Calculated properties

AgMgGaSe3 (Cm, #8), magnesium-site vanadium, growth conditions most conducive to defect formation | r2SCAN+rVV10 with HSE06 band edges | defect formation enthalpy with the Fermi energy at midgap 1.12 eV
sodium arsenide (Na3As) (P6_3/mmc, #194), sodium self-interstitial, growth conditions most conducive to defect formation | r2SCAN with HSE06 band edges | defect formation enthalpy with the Fermi energy at midgap -0.13 eV
SnGeS3 (P2_1/c, #14), tin on the germanium site, growth conditions most conducive to defect formation | r2SCAN+rVV10 with HSE06 band edges (remark: further charges may be stable) | defect formation enthalpy with the Fermi energy at midgap 0.39 eV
ZnInGaO4 (R3m), Cd on In's site, in the growth that favours it most | r2SCAN with HSE06 band edges (remark: further charges may be stable) | defect formation enthalpy with the Fermi energy at midgap 1.33 eV
LaV2O6(IO3) (Pbcm, #57), oxygen-site nitrogen, 4d (0.46, 0.78, 0.25), μi fixed by equilibrium with the decomposition products | r2SCAN with HSE06 band edges (remark: further charges may be stable) | defect formation enthalpy with the Fermi energy at midgap 5.37 eV
MgHgSn2P4 (I-4, #82), tin-site aluminum, 2b (0 0 0.5), allowed μi giving the lowest defect E_form | r2SCAN+rVV10 with HSE06 band edges | defect formation enthalpy with the Fermi energy at midgap 0.56 eV
NaBa4Sb3O12 (Im-3m, #229), hydrogen at an interstitial site, growth conditions most conducive to defect formation | r2SCAN with HSE06 band edges | defect formation enthalpy with the Fermi energy at midgap 0.03 eV
yttrium molybdate (Y2Mo3O12) (Pba2, #32), oxygen-site chlorine, Wyckoff 4c, x = 0.18, y = 0.37, z = 0.64, in the chemical potential limit that most favors the defect | r2SCAN with HSE06 band edges | defect formation enthalpy with the Fermi energy at midgap 0.49 eV
CuGeAsS (R3m, #160), sulfur-site fluorine, growth conditions most conducive to defect formation | r2SCAN with HSE06 band edges | defect formation enthalpy with the Fermi energy at midgap 0.96 eV
Zn4TeSe3 (R3m, #160), selenium-site nitrogen, 3a site (0, 0, 0.06), most favorable growth conditions for the defect | r2SCAN+rVV10 with HSE06 band edges | defect formation enthalpy with the Fermi energy at midgap 1.33 eV
Ba3Al4O9 (P-1, #2), hydrogen at an interstitial site, growth conditions most conducive to defect formation | r2SCAN with HSE06 band edges | defect formation enthalpy with the Fermi energy at midgap 0.75 eV
K4Er3ScO8 (R-3m, #166), erbium monovacancy, growth conditions most conducive to defect formation | r2SCAN with HSE06 band edges | defect formation enthalpy with the Fermi energy at midgap 1.03 eV